First-principles data

We ran r2SCAN+rVV10 on melt-quenched amorphous Al₀.₅Si₀.₅O₁.₅₇₂N₀.₁₁₈ (remark: a learned potential made the glass) and found that its density ρ is 2.736 g/cc, its modulus of elasticity is 114 GPa, its mean cationic coordination number ⟨CN⟩ is 4.19, its bond length (mean) is 1.726 Å and its E_form is -2.90 eV/atom.
We ran r2SCAN+rVV10 on amorphous Hf75Lu25 oxynitride with 50% N (remark: a learned potential made the glass) and found that its density ρ is 10.06 g/cc, its modulus of elasticity is 166 GPa, its mean cationic coordination number ⟨CN⟩ is 5.80, its bond length (mean) is 2.173 Å and its E_form is -2.71 eV/atom.
When melt-quenched amorphous 9.3La₂O₃–90.7TeO₂ (mol%) is calculated with r2SCAN+rVV10 (remark: a learned potential made the glass), the density ρ is 5.535 g/cc, the modulus of elasticity is 43.5 GPa, the mean cationic coordination number ⟨CN⟩ is 4.67, the bond length (mean) is 2.128 Å and the E_form is -1.54 eV/atom.
We ran r2SCAN+rVV10 on melt-quenched amorphous 36.1La₂O₃–63.9TiO₂ (mol%) (remark: a learned potential made the glass) and found that its density ρ is 5.315 g/cc, its modulus of elasticity is 95.4 GPa, its mean cationic coordination number ⟨CN⟩ is 6.38, its bond length (mean) is 2.273 Å and its E_form is -3.61 eV/atom.
When amorphous Al51Si49 oxide is calculated with r2SCAN+rVV10 (remark: a learned potential made the glass), the density ρ is 2.629 g/cc, the modulus of elasticity is 90.9 GPa, the mean cationic coordination number ⟨CN⟩ is 4.19, the bond length (mean) is 1.716 Å and the E_form is -3.04 eV/atom.
We ran r2SCAN+rVV10 on melt-quenched amorphous Ge₉S₅₀Te₄₁ (remark: a learned potential made the glass) and found that its density ρ is 4.102 g/cc, its modulus of elasticity is 17.5 GPa, its average CN is 2.29, its bond length (mean) is 2.435 Å and its E_form is 0.0186 eV/atom.
We ran a learned potential on melt-quenched amorphous Ge₃₄Ga₁₅As₁₁S₄₀ and found that its density ρ is 3.896 g/cc, its number of atoms per unit volume is 41.73 atoms/nm³ and its mean coordination number (MCN) is 3.223.
When melt-quenched amorphous 62.5TiO₂–25Bi₂O₃–12.5BaO (mol%) is calculated with r2SCAN+rVV10 (remark: a learned potential made the glass), the density ρ is 6.318 g/cc, the modulus of elasticity is 72.8 GPa, the mean cationic coordination number ⟨CN⟩ is 5.76, the bond length (mean) is 2.199 Å and the E_form is -2.61 eV/atom.
We ran r2SCAN+rVV10 on amorphous Si72La28 oxynitride with 35% N (remark: a learned potential made the glass) and found that its density ρ is 3.966 g/cc, its modulus of elasticity is 102 GPa, its mean cationic coordination number ⟨CN⟩ is 4.81, its bond length (mean) is 2.034 Å and its E_form is -2.51 eV/atom.
We ran DFT-r2SCAN on a-Fe₇₃B₁₅Ti₁₂ (remark: a learned potential made the glass) and found that its density ρ is 7.000 g/cc, its average CN is 12.3, its bond length (mean) is 2.538 Å and its E_form is -0.00743 eV/atom.
We ran a learned potential on melt-quenched amorphous As₂₄Sb₁₃Ge₁₁.₅Te₅₁.₅ and found that its density ρ is 5.438 g/cc, its number of atoms per unit volume is 30.36 atoms/nm³ and its mean coordination number (MCN) is 2.812.
When melt-quenched amorphous 76.5HfO₂–23.5La₂O₃ (mol%) is calculated with r2SCAN+rVV10 (remark: a learned potential made the glass), the density ρ is 8.075 g/cc, the modulus of elasticity is 109 GPa, the mean cationic coordination number ⟨CN⟩ is 6.46, the bond length (mean) is 2.261 Å and the E_form is -3.76 eV/atom.